Simulation summary

Crystal & Space group & Method & Remark & Elastic constant C11 [GPa] & Elastic constant C12 [GPa] & Elastic constant C13 [GPa] & Elastic constant C33 [GPa] & Elastic constant C44 [GPa] \\
\hline
CaNiO3 & R-3c & PET-OMAD-S (machine-learned potential) & - & 240.5 & 190.6 & 111.8 & 247.7 & -45.11 \\
IrLu$_{6}$Te$_{2}$ & P$\bar{6}$2m, no. 189 & GGA-PBEsol & doubtful: the cell is unstable against strain in DFT & 29.55 & 145.0 & 49.92 & 112.9 & 56.52 \\
Zn$_{4}$Pt$_{2}$Sr & P4$_{2}$/mnm, no. 136 & SevenNet-l3i5 (machine-learned potential) & - & 77.81 & 83.67 & 75.86 & 122.5 & 23.28 \\
Sr$_{2}$K$_{2}$Ge$_{2}$O$_{7}$ & P$\bar{3}$, no. 147 & GGA-PBEsol & doubtful: the cell is unstable against strain in DFT & 42.18 & 36.21 & 5.07 & 56.75 & -5.25 \\
K2CdSnS4 & I-4 & PET-OMAD-S (machine-learned potential) & doubtful: the cell is unstable against strain in DFT & 56.50 & 21.32 & 18.21 & 20.33 & 8.71 \\
GaP & P4$_{2}$/mnm, no. 136 & PET-MAD-S 1.6 (machine-learned potential) & - & 75.21 & 91.93 & 46.23 & 162.2 & 38.42 \\
In$_{2}$Au$_{2}$Ca & I4/mmm, no. 139 & PET-OMat-S (machine-learned potential) & - & 50.15 & 68.77 & 54.28 & 88.83 & 11.41 \\
AgIn2Sn2 & I4mm & PET-OMat-S (machine-learned potential) & - & 66.60 & 25.68 & 40.42 & 51.43 & 0.29 \\